According to DFT-PBE, Pb2SnTi3O9 [P4/mmm] has a direction-averaged hole mass m_h (harmonic mean) of 0.452 m_0.
At the DFT-r2SCAN level, LaZrNO2 [Pmma] shows a volume per atom of 14.4 A^3/atom.
According to DFT-PBE, Sr2PH [#123] has a D_calc of 3.415 g/cm³, an avg. NN distance r_NN of 2.684 Å, a cell parameter a of 5.017 Å, a unit-cell parameter c of 4.003 Å and an average distance from the P site to its 8 nearest neighbors of 3.209 Å.
At the PET-OMat-S (machine-learned potential) level, thallium tetrafluoroaluminate [#140] (ε_biax = +1.5% in the (110) plane) shows an E_strain of 2.376 meV atom⁻¹ and an average of the two in-plane principal stresses (tension taken as positive) of 1.659 GPa.